We ran MS0 on SnSiS2Te2 (space group P21) (remark: doubtful: it includes the strain energy of another functional's geometry) and found that its mixing enthalpy with respect to P21/c SiSTe and P21/c SnSTe is -5.801 meV/atom.